Computed values

Calculations on interstitial Kr in Co9Si4B2 in No. 121 with r²SCAN (remark: with the framework broken) yield an interstitial krypton binding energy of -11.66 eV.
With r²SCAN, we obtain for interstitial Kr in ordered Ge0.1875Si0.8125 in No. 1 an interstitial krypton binding energy of -7.93 eV, a partial atomic volume of a single added Kr atom of 33.6 Å^3 and a Kr-induced change in net cell magnetic moment (one atom added) of 0.00 Bohr magnetons.